Calculations on Lu₆WO₁₂ in R-3 with r2SCAN meta-GGA yield a r²SCAN bandgap excluding SOC of 3.05 eV.